Computed values

| Crystal | Case | Functional | Remark | Result |
|---|---|---|---|---|
| otherwise H-terminated Si(110) | band of the rock of SiH3 bonded to Ge (4 modes per cell) at the reacting site after the step Si2H6(g) → SiH3* + SiH3* (at two bonded surface atoms (bare Ge and bare Ge)), 1.3 nm² surface cell | r²SCAN+rVV10 | the product may have lower forms | harmonic wavenumber (intensity-weighted mean) 515 cm-1; harmonic wavenumber with D in place of H 383 cm-1 |
| (101) surface of α-cristobalite SiO2 with 4.9 Q³ silanols/nm² | band of the Si-O stretch of O bonded to Hf and Si (mixed with the antisymmetric Hf-O stretch of O bonded to Hf and Si; the lower in wavenumber of 2 such; one mode per cell) at the reacting site after the step Hf-O-H* + SiCl4 → Hf-O-SiCl3* + HCl (earlier: HfCl4 binds at O-H and loses Cl as HCl, then H2O replaces the grafted group's Cl with OH, releasing HCl (three times)), 1.6 nm² surface cell | rev-vdW-DF2 | such values missed their lab check in r2SCAN+rVV10; the product may have lower forms | harmonic wavenumber 965 cm-1 |